Within r²SCAN, an interstitial nickel atom in C-type Sc2O3 is found to have a net atomic charge of Ni from Bader analysis, defect charge state +4 of 1.39 e, a net atomic charge of Ni from Bader analysis, defect charge state +3 of 1.25 e, a net atomic charge of Ni from Bader analysis, defect charge state +2 of 1.10 e, a net atomic charge of Ni from Bader analysis, defect charge state +1 of 0.66 e and a net atomic charge of Ni from Bader analysis, defect charge state 0 of 0.27 e.